Calculated properties

PBEsol predicts that ZnSiSe (P3m1, no. 156) has a lowest optical-branch frequency at the BZ center (negative for an imaginary mode) of 91.83 1/cm.